{"compound": "CrHO8Se3", "space_group": "P21/c, #14", "method": "r2SCAN+U", "shortest H–O bond length [Å]": 1.00, "shortest Se–O bond length [Å]": 1.67, "shortest Cr–O bond length [Å]": 1.97}
{"compound": "F6GaLiTl2", "space_group": "Fm-3m, #225", "method": "r2SCAN", "mean atomic volume [Å^3/atom]": 13.8}